First-principles data

Formula; Case; Functional; Remark; Result
neutral F atom interacting with a neutral Ni atom in vacuum; lowest electronic state found, spin-unrestricted; scalar-relativistic r2SCAN; -; "net number of unpaired spins (0.125 Å apart) 1; net number of unpaired spins (0.15 Å apart) 1; net number of unpaired spins (0.2 Å apart) 1; net number of unpaired spins (0.25 Å apart) 1; net number of unpaired spins (0.3 Å apart) 1; net number of unpaired spins (0.35 Å apart) 1"
neutral Rb atom interacting with a neutral Ir atom in vacuum; lowest electronic state found, spin-unrestricted; scalar-relativistic r2SCAN; -; "net number of unpaired spins (0.35 Å apart) 4; net number of unpaired spins (0.4 Å apart) 2; net number of unpaired spins (0.45 Å apart) 0.00; net number of unpaired spins (0.5 Å apart) 0.00; net number of unpaired spins (0.6 Å apart) 0.00; net number of unpaired spins (0.7 Å apart) 0.00"
an isolated pair of neutral C and Sn atoms; lowest electronic state found, spin-unrestricted; scalar-relativistic CCSD(T); unlike r2SCAN's; net number of unpaired spins (1.6 Å apart) 0.00
neutral C atom interacting with a neutral Pb atom in vacuum; lowest electronic state found, spin-unrestricted; scalar-relativistic MP2; unlike r2SCAN's; net number of unpaired spins (1.8 Å apart) 0.00
an isolated pair of neutral I and Au atoms; lowest electronic state found, spin-unrestricted; scalar-relativistic MP2; unlike r2SCAN's; "net number of unpaired spins (0.6 Å apart) 2; net number of unpaired spins (0.7 Å apart) 2; net number of unpaired spins (0.9 Å apart) 2"
neutral Ti atom interacting with a neutral Lu atom in vacuum; lowest electronic state found, spin-unrestricted; scalar-relativistic CCSD(T); "less sure, as one determinant describes the pair poorly; unlike r2SCAN's"; net number of unpaired spins (2 Å apart) 1
neutral B atom interacting with a neutral Sb atom in vacuum; lowest electronic state found, spin-unrestricted; scalar-relativistic MP2; unlike r2SCAN's; "net number of unpaired spins (0.125 Å apart) 2; net number of unpaired spins (1.8 Å apart) 0.00; net number of unpaired spins (2 Å apart) 0.00"
neutral Ga atom interacting with a neutral Sb atom in vacuum; lowest electronic state found, spin-unrestricted; scalar-relativistic LDA; unlike r2SCAN's; net number of unpaired spins (0.4 Å apart) 2
neutral Ca atom interacting with a neutral Tl atom in vacuum; lowest electronic state found, spin-unrestricted; scalar-relativistic r2SCAN; -; "net number of unpaired spins (2.2 Å apart) 3; net number of unpaired spins (2.4 Å apart) 3; net number of unpaired spins (2.6 Å apart) 3"
an isolated pair of neutral K and I atoms; lowest electronic state found, spin-unrestricted; scalar-relativistic ωB97M-V; unlike r2SCAN's; net number of unpaired spins (1.3 Å apart) 0.00
neutral O atom interacting with a neutral I atom in vacuum; lowest electronic state found, spin-unrestricted; scalar-relativistic r2SCAN; -; net number of unpaired spins (1.8 Å apart) 1
an isolated pair of neutral He and Hg atoms; lowest electronic state found, spin-unrestricted; scalar-relativistic MP2; unlike r2SCAN's; net number of unpaired spins (0.4 Å apart) 0.00
neutral Ne atom interacting with a neutral Hf atom in vacuum; lowest electronic state found, spin-unrestricted; scalar-relativistic PBE0; unlike r2SCAN's; "net number of unpaired spins (1.5 Å apart) 2; net number of unpaired spins (1.6 Å apart) 2"
neutral Sb atom interacting with a neutral I atom in vacuum; lowest electronic state found, spin-unrestricted; scalar-relativistic LDA; unlike r2SCAN's; net number of unpaired spins (0.7 Å apart) 2
neutral S atom interacting with a neutral Zn atom in vacuum; lowest electronic state found, spin-unrestricted; scalar-relativistic r2SCAN; -; "net number of unpaired spins (1.8 Å apart) 0.00; net number of unpaired spins (2 Å apart) 0.00"
neutral Ne atom interacting with a neutral Pb atom in vacuum; lowest electronic state found, spin-unrestricted; scalar-relativistic Hartree-Fock; unlike r2SCAN's; net number of unpaired spins (0.25 Å apart) 4
neutral Rb atom interacting with a neutral Mo atom in vacuum; lowest electronic state found, spin-unrestricted; scalar-relativistic r2SCAN; -; "net number of unpaired spins (1.4 Å apart) 3; net number of unpaired spins (1.5 Å apart) 3; net number of unpaired spins (1.6 Å apart) 3; net number of unpaired spins (1.8 Å apart) 3; net number of unpaired spins (2 Å apart) 5; net number of unpaired spins (2.2 Å apart) 5"
neutral I atom interacting with a neutral Re atom in vacuum; lowest electronic state found, spin-unrestricted; scalar-relativistic r2SCAN; spin-contaminated, so the true ground state's may differ; "net number of unpaired spins (0.45 Å apart) 0.00; net number of unpaired spins (0.6 Å apart) 0.00"
neutral Sr atom interacting with a neutral Tc atom in vacuum; lowest electronic state found, spin-unrestricted; scalar-relativistic Hartree-Fock; unlike r2SCAN's; "net number of unpaired spins (0.35 Å apart) 3; net number of unpaired spins (1.8 Å apart) 3; net number of unpaired spins (2.4 Å apart) 5"
neutral Pt atom interacting with a neutral Pb atom in vacuum; lowest electronic state found, spin-unrestricted; scalar-relativistic ωB97M-V; unlike r2SCAN's; net number of unpaired spins (0.5 Å apart) 2
neutral He atom interacting with a neutral Ti atom in vacuum; lowest electronic state found, spin-unrestricted; scalar-relativistic r2SCAN; -; "net number of unpaired spins (0.25 Å apart) 4; net number of unpaired spins (0.3 Å apart) 4; net number of unpaired spins (0.35 Å apart) 4; net number of unpaired spins (0.4 Å apart) 2; net number of unpaired spins (0.45 Å apart) 2; net number of unpaired spins (0.5 Å apart) 2"
an isolated pair of neutral N and Cd atoms; lowest electronic state found, spin-unrestricted; scalar-relativistic r2SCAN; -; "net number of unpaired spins (1.6 Å apart) 1; net number of unpaired spins (1.8 Å apart) 3; net number of unpaired spins (2 Å apart) 3; net number of unpaired spins (2.2 Å apart) 3"
neutral Ge atom interacting with a neutral Hf atom in vacuum; lowest electronic state found, spin-unrestricted; scalar-relativistic ωB97M-V; unlike r2SCAN's; "net number of unpaired spins (1.3 Å apart) 0.00; net number of unpaired spins (2.2 Å apart) 2"
free Si⁰ atom; lowest spin-unrestricted state found; scalar-relativistic r2SCAN; -; "net number of unpaired spins 2; highest occupied orbital energy -4.90 eV"